crystal & space group & system & method & maximum directional lattice thermal conductivity at 450 K from the Boltzmann transport equation with r2SCAN [W/m-K] & lattice contribution to the thermal conductivity at 450 K (directional average, single isotope per element, r2SCAN + BTE) [W/m-K] & proportion of heat-carrying phonon scattering due to four-phonon interactions in an r2SCAN BTE calculation at 450 K [%] & phonon mean free path at which the normalized cumulative κ$_L$ reaches 0.5 (BTE with r2SCAN, T = 450 K) [nm] & κ$_{ph}$,a (450 K, r2SCAN BTE) [W/m-K] & κ$_{ph}$(450 K) parallel to b from the Peierls–Boltzmann equation at the r²SCAN level [W/m-K] \\
\hline
Sr4CaO5 & I4/m & temperature: 450 & DFT-r2SCAN & 4.22 & 4.21 & 11.8 & 48.2 & 4.20 & 4.20 \\